When amorphous SiOCN with 11% H and one added Na atom (charge: +1, configurational average over supercells) is calculated with HSE06 on r²SCAN geometries (remark: not checked against measurements; the glass is a bond-switching model), the migration energy barrier to a distance of 10 Å, referenced to the lowest site is 0.87 eV.

We ran RPBE on diffusion of the Si self-interstitial along the metastable form of the coincidence interface of C54 TiSi2(001) with N-terminated wurtzite AlN(000-1) (surface cells 4:9, twist θ = 0.1°, ε(AlN) = 2.5% and 1.9%, a < b < c) (remark: the same calculation in r2SCAN missed its lab check; an idealized interface; the defect's lowest form includes an antisite, and might come apart; the clean interface may be only metastable) and found that its migration barrier along [110] is 1.14 eV, its activation energy for in-plane migration normal to [110] is 1.14 eV, its lowest-direction migration energy relative to bulk is 1.06 eV and its migration barrier in the easiest direction minus the bulk's, plus the segregation energy is -1.08 eV.